* Na3PaSe6Sn2 (space group C2/m): r²SCAN+rVV10 Pa-site Vzz 10.9 ×10²¹ V/m², Pa-site field-gradient asymmetry parameter 0.16, Sn-site Vzz -0.75 ×10²¹ V/m², Sn-site field-gradient asymmetry parameter 0.42
* CuGe4K3 (space group Pmmn): r2SCAN Cu-site Vzz -8.12 ×10²¹ V/m², Cu-site field-gradient asymmetry parameter 0.15, magnitude of CQ(Cu) 43.2 MHz, position of the highest-frequency peak in the copper NQR spectrum 21.7 MHz
* CsF8H2Pa (space group P-3): r2SCAN Cs-site Vzz 5.42 ×10²¹ V/m², Cs-site field-gradient asymmetry parameter 0.00, magnitude of CQ(Cs) 0.450 MHz, position of the highest-frequency peak in the cesium NQR spectrum 0.096 MHz, Pa-site Vzz -29.3 ×10²¹ V/m², Pa-site field-gradient asymmetry parameter 0.00
* Fe2GaSi (space group P4/mmm): r2SCAN Fe-site Vzz 0.80 ×10²¹ V/m², Fe-site field-gradient asymmetry parameter 0.00, Ga-site Vzz 1.13 ×10²¹ V/m², Ga-site field-gradient asymmetry parameter 0.00, magnitude of CQ(Ga) 4.69 MHz, position of the highest-frequency peak in the gallium NQR spectrum 2.34 MHz
* B6Ca2Ni3 (space group Cmmm): r2SCAN Ca-site Vzz 1.60 ×10²¹ V/m², Ca-site field-gradient asymmetry parameter 0.55, magnitude of CQ(Ca) 1.58 MHz, position of the highest-frequency peak in the calcium NQR spectrum 0.327 MHz
* Li2Sr2Nb4O13 (space group I4/mmm): r2SCAN Li-site Vzz 0.22 ×10²¹ V/m², Li-site field-gradient asymmetry parameter 0.00, magnitude of CQ(Li) 0.214 MHz, position of the highest-frequency peak in the lithium NQR spectrum 0.107 MHz, Sr-site Vzz 0.142 ×10²¹ V/m², Sr-site field-gradient asymmetry parameter 0.00
* Ba3Sn2Sb4 (space group C2/c): r²SCAN+rVV10 Sn-site Vzz -7.99 ×10²¹ V/m², Sn-site field-gradient asymmetry parameter 0.50
* As4Ca2Ir3 (space group Fmmm): r2SCAN Ca-site Vzz 1.16 ×10²¹ V/m², Ca-site field-gradient asymmetry parameter 0.14, magnitude of CQ(Ca) 1.15 MHz, position of the highest-frequency peak in the calcium NQR spectrum 0.246 MHz, As-site Vzz -13.7 ×10²¹ V/m², As-site field-gradient asymmetry parameter 0.14
* GeRhSi2Sr (space group I4mm): r2SCAN Ge-site Vzz -7.33 ×10²¹ V/m², Ge-site field-gradient asymmetry parameter 0.00, magnitude of CQ(Ge) 34.8 MHz, position of the highest-frequency peak in the germanium NQR spectrum 5.79 MHz, Si-site Vzz 6.01 ×10²¹ V/m², Si-site field-gradient asymmetry parameter 0.04
* C6H19N4O7P (space group P21): r²SCAN+rVV10 P-site Vzz 4.36 ×10²¹ V/m², P-site field-gradient asymmetry parameter 0.84
* AgInS2 (space group R-3m): r2SCAN S-site Vzz 2.70 ×10²¹ V/m², S-site field-gradient asymmetry parameter 0.00, magnitude of CQ(S) 4.53 MHz, position of the highest-frequency peak in the sulfur NQR spectrum 2.26 MHz
* NNbTi2Zn (space group P4/mmm): r2SCAN Ti-site Vzz -9.26 ×10²¹ V/m², Ti-site field-gradient asymmetry parameter 0.51, magnitude of CQ(Ti) 55.3 MHz, position of the highest-frequency peak in the titanium NQR spectrum 11.5 MHz, Nb-site Vzz -12.5 ×10²¹ V/m², Nb-site field-gradient asymmetry parameter 0.00
* BaO2PPa (space group P4mm): r2SCAN Ba-site Vzz 15.0 ×10²¹ V/m², Ba-site field-gradient asymmetry parameter 0.00, magnitude of CQ(Ba) 85.6 MHz, position of the highest-frequency peak in the barium NQR spectrum 42.8 MHz, Pa-site Vzz 36.3 ×10²¹ V/m², Pa-site field-gradient asymmetry parameter 0.00
* InO6SbSr2 (space group C2/m): r2SCAN Sr-site Vzz -4.40 ×10²¹ V/m², Sr-site field-gradient asymmetry parameter 0.50, magnitude of CQ(Sr) 32.5 MHz, position of the highest-frequency peak in the strontium NQR spectrum 5.30 MHz, In-site Vzz 1.05 ×10²¹ V/m², In-site field-gradient asymmetry parameter 0.96
* AgCrF8Li2 (space group Cmmm): r²SCAN+U Li-site Vzz -0.042 ×10²¹ V/m², Li-site field-gradient asymmetry parameter 0.69, magnitude of CQ(Li) 0.041 MHz, position of the highest-frequency peak in the lithium NQR spectrum 0.022 MHz, Ag-site Vzz 12.2 ×10²¹ V/m², Ag-site field-gradient asymmetry parameter 0.36
* Ca2Co5C4 (space group Fmmm): r2SCAN Ca-site Vzz -2.60 ×10²¹ V/m², Ca-site field-gradient asymmetry parameter 0.36, magnitude of CQ(Ca) 2.57 MHz, position of the highest-frequency peak in the calcium NQR spectrum 0.543 MHz, C-site Vzz 0.92 ×10²¹ V/m², C-site field-gradient asymmetry parameter 0.34